First-principles data

monoclinic Cs3RbAs4O8 [Pm, No. 6] by DFT (PBEsol) -> formation energy -1.51 eV/atom
Al2SeS [P-3m1] by PBEsol+D3 -> formation energy -0.78 eV/atom
cubic Sc2CuAg [Fm-3m, No. 225] by PET-OMat-S (machine-learned potential) -> formation energy -0.26 eV/atom
MoGeO4 [Cmmm] by DFT (PBE) (remark: not the ground state) -> formation energy -1.67 eV/atom
rhombohedral Ca3As2O8 [R-3m, No. 166] by DFT (PBEsol) -> formation energy -2.33 eV/atom; vs measured: Ca3As2O8 (R3c): formation enthalpy = -3330.5 kJ/mol (298 K)
Sb2Se2Te [R-3m] by PBE+D3(BJ) -> formation energy -0.19 eV/atom
rhombohedral AlInO3 [R3c, No. 161] by DFT (r2SCAN) -> formation energy -2.56 eV/atom
WSnS4 [Imma] by PET-OMAD-S (machine-learned potential) -> formation energy -0.47 eV/atom
L10 PdNi by MACE-MPA-0 (machine-learned potential) -> formation energy 0.03 eV/atom
rhombohedral IrPd [R-3m, No. 166] by PET-OMat-S (machine-learned potential) -> formation energy 0.11 eV/atom
cubic Rb2PtI6 [Fm-3m, No. 225] by PET-MAD-S 1.6 (machine-learned potential) -> formation energy -1.08 eV/atom
tetragonal LaSi2NbO8 [I-4m2, No. 119] by DFT (PBEsol) -> formation energy -2.82 eV/atom
monoclinic AgCu2Sn [P21/m, No. 11] by DFT (r2SCAN) (remark: doubtful: it includes the strain energy of another functional's geometry) -> formation energy 0.10 eV/atom
monoclinic Hf2ZrIn3C6 [P2/m, No. 10] by MS2 (remark: doubtful: it includes the strain energy of another functional's geometry) -> formation energy 0.38 eV/atom
trigonal Hg2SSe [P3m1, No. 156] by PET-MAD-S 1.6 (machine-learned potential) -> formation energy -0.23 eV/atom
orthorhombic Sc5In3N8 [Cmm2, No. 35] by PET-MAD-S 1.6+D3(BJ) (machine-learned potential) -> formation energy -1.44 eV/atom
monoclinic Pt6Li3Pd [Pm, No. 6] by DFT (PBEsol) -> formation energy -0.35 eV/atom
LaZn3Pt2 [P6/mmm] by SevenNet-l3i5 (machine-learned potential) -> formation energy -0.75 eV/atom
orthorhombic ZrTiSi2 [Pmn21, No. 31] by DFT (PBE) -> formation energy -0.84 eV/atom
GeSi2N4 [P21/m] by PET-OMat-S+D3(BJ) (machine-learned potential) -> formation energy -0.91 eV/atom
monoclinic TiSiO4 [C2, No. 5] by MACE-MPA-0 (machine-learned potential) -> formation energy -3.06 eV/atom
monoclinic In3GaAl2N6 [Cm, No. 8] by AM05 -> formation energy -0.53 eV/atom
hexagonal IrPt3Ag4 [P-6m2, No. 187] by PET-OMat-S (machine-learned potential) -> formation energy 0.08 eV/atom
monoclinic Ag4AlGa3Se4Te4 [C2, No. 5] by DFT (PBEsol) -> formation energy -0.33 eV/atom
MnFeNi [P3m1] by DFT (PBE) (remark: doubtful: it includes the strain energy of another functional's geometry) -> formation energy 0.08 eV/atom
triclinic Li3Ga2AlS3O3 [P1, No. 1] by DFT (PBEsol) -> formation energy -1.59 eV/atom
monoclinic WMo3TeS7 [Pm, No. 6] by PBE+D3(BJ) -> formation energy -0.75 eV/atom
rhombohedral CrFeBr6 [R3, No. 146] by MACE-MPA-0 (machine-learned potential) (remark: not the ground state; doubtful: it includes the strain energy of another functional's geometry) -> formation energy -0.75 eV/atom
trigonal GaAlBi2 [P3m1, No. 156] by DFT (PBEsol) -> formation energy 0.07 eV/atom
monoclinic Hf2SnS6 [C2/m, No. 12] by r2SCAN+D3(BJ) -> formation energy -1.42 eV/atom
orthorhombic Ti3Ge2Si4 [C222, No. 21] by optB88-vdW -> formation energy -0.39 eV/atom
CrBr3, atomically thin sheet by DFT (r2SCAN) (remark: doubtful: it includes the strain energy of another functional's geometry) -> formation energy -1.22 eV/atom